DFT results

PET-OMAD-S (machine-learned potential) predicts that ZrMoCN (P31m) (remark: without LO-TO splitting) has a highest zone-center phonon frequency of 786 cm-1.